Calculated properties

Calculations on a Fe₂Ni₅(1 0 0) slab [C2/c] (10.9 Å film) with r²SCAN yield a surface energy of 2.55 J/m².
With PBEsol, we obtain for Ni₂Pt₂TiSi₃ [P2] (remark: doubtful: the cell and its end members may not have kept one structure) a ΔH_mix relative to Ni₄TiSi₃ (Cmm2) and Pt₄TiSi₃ (Cmm2) of 12.59 meV/atom.